DFT results

Compound & Space group & Functional & Volume [Å³ per atom] \\
\hline
Pb2GeSn & Pmm2 & MACE-MPA-0 (machine-learned potential) & 35.8 \\